hexagonal GaN, Mo at the Ga position (Mo(Ga)), lowest-energy structure taken separately for each charge | r²SCAN (remark: not checked against measurements) | lowest principal value of the elastic dipole (positive if it expands the crystal) (charge +3, Fermi level at the valence band top) 2.8 eV | middle principal value of the elastic dipole (positive if it expands the crystal) (charge +3, Fermi level at the valence band top) 14.3 eV | highest principal value of the elastic dipole (positive if it expands the crystal) (charge +3, Fermi level at the valence band top) 14.3 eV